{"formula": "ZnCuIrY3Mg3", "sg": "P3, #143", "case": "neutral Mg antisite on the Y site, 27-atom supercell", "xc": "r²SCAN", "DOS within ~0.4 eV of E_F [states/eV per atom]": 0.683}
{"formula": "GaAgAu5", "sg": "P4/mmm, #123", "case": "Al substituting for Ga, 1 out of 4", "xc": "HSE12", "DOS within ~0.4 eV of E_F [states/eV per atom]": 0.228}
{"formula": "Bi4RhLa2", "sg": "P-4m2, #115", "case": "neutral Bi vacancy (site 3 of 3), 28-atom supercell", "xc": "PBEsol", "DOS within ~0.4 eV of E_F [states/eV per atom]": 0.711}
{"formula": "Al3Pd12Nb", "sg": "P4/mmm, #123", "xc": "WC", "DOS within ~0.4 eV of E_F [states/eV per atom]": 0.564}
{"formula": "ZrSc12Mg3", "sg": "P4/mmm, #123", "xc": "HSE06", "DOS within ~0.4 eV of E_F [states/eV per atom]": 1.015}
{"formula": "W3NbSe7Te", "sg": "P3m1, #156", "case": "P substituting for Se (site 4 of 7), 1 out of 21", "xc": "r2SCAN+D3(BJ)", "DOS within ~0.4 eV of E_F [states/eV per atom]": 0.257}
{"formula": "In3Co2", "sg": "P-3m1, #164", "xc": "HSE06", "DOS within ~0.4 eV of E_F [states/eV per atom]": 0.364, "spin polarisation near the Fermi level [%]": -40.39, "largest on-site spin moment [Bohr magnetons]": 1.785}
{"formula": "YCu4Ga", "sg": "Cmmm", "xc": "r2SCAN-L", "DOS within ~0.4 eV of E_F [states/eV per atom]": 0.477}
{"formula": "Al2In3N3As2", "sg": "Cm, #8", "xc": "r2SCAN+SOC", "DOS within ~0.4 eV of E_F [states/eV per atom]": 0.045}
{"formula": "Ta5C2N3", "sg": "P-6m2, #187", "case": "neutral Ta vacancy (next to 3 C and 3 N), 40-atom supercell", "xc": "r²SCAN", "DOS within ~0.4 eV of E_F [states/eV per atom]": 0.383}
{"formula": "ordered Ta0.5Nb0.5SiP", "sg": "P4mm, #99", "xc": "TM", "DOS within ~0.4 eV of E_F [states/eV per atom]": 0.236}
{"formula": "Ir2RuY4", "sg": "R-3m, #166", "case": "neutral H interstitial, 28-atom supercell", "xc": "SOGGA11", "DOS within ~0.4 eV of E_F [states/eV per atom]": 0.498}
{"formula": "Ga2PtMg6", "sg": "P-62m, #189", "case": "Cu substituting for Pt, with 25% copper", "xc": "r²SCAN", "DOS within ~0.4 eV of E_F [states/eV per atom]": 0.325}
{"formula": "Nb", "sg": "Im-3m", "case": "Ba substituting for Nb, 12.5% Ba", "xc": "LDA", "DOS within ~0.4 eV of E_F [states/eV per atom]": 1.195}
{"formula": "L12 AuCu3", "sg": "Pm-3m", "case": "Zn substituting for Cu, 1 in 24", "xc": "BEEF-vdW", "DOS within ~0.4 eV of E_F [states/eV per atom]": 0.301}
{"formula": "Pd4LaP2", "sg": "P42/mnm, #136", "case": "neutral N interstitial, 28-atom supercell", "xc": "BEEF-vdW", "DOS within ~0.4 eV of E_F [states/eV per atom]": 0.541}
{"formula": "Mo7TaNb", "sg": "Fmm2, #42", "xc": "r²SCAN", "DOS within ~0.4 eV of E_F [states/eV per atom]": 0.497, "mixing enthalpy with respect to I4/mmm NbMo8 and I4/mmm NbTa8 [meV atom⁻¹]": -46.60}
{"formula": "Zn3AgBa4", "sg": "Pmm2, #25", "case": "neutral Ag vacancy, 32-atom supercell", "xc": "r²SCAN", "DOS within ~0.4 eV of E_F [states/eV per atom]": 0.959}
{"formula": "Mo8Ti", "sg": "I4/mmm, #139", "case": "neutral Mo vacancy (next to 6 Mo and 2 Ti), 27-atom supercell", "xc": "HSE06", "DOS within ~0.4 eV of E_F [states/eV per atom]": 0.535}
{"formula": "SrCuO2", "sg": "Cmcm", "case": "In substituting for Cu, 1 in 8", "xc": "HSE06", "DOS within ~0.4 eV of E_F [states/eV per atom]": 0.146}
{"formula": "hcp Fe", "case": "substitutional Si impurity, 1 out of 36", "xc": "PBEsol", "remark": "doubtful", "DOS within ~0.4 eV of E_F [states/eV per atom]": 1.217, "spin polarisation near the Fermi level [%]": 0.57, "largest on-site spin moment [Bohr magnetons]": 0.909}
{"formula": "Pt2IrLa3", "sg": "C2/m, #12", "case": "Pd substituting for Pt (site 2 of 2), 1 out of 12", "xc": "r2SCAN+SOC", "DOS within ~0.4 eV of E_F [states/eV per atom]": 0.575}
{"formula": "Al", "sg": "I4/mmm, #139", "case": "substitutional Ru impurity, with 1.56% ruthenium", "xc": "TM", "DOS within ~0.4 eV of E_F [states/eV per atom]": 0.378}
{"formula": "In4HfMg3", "sg": "C2/m, #12", "xc": "r²SCAN", "DOS within ~0.4 eV of E_F [states/eV per atom]": 0.434}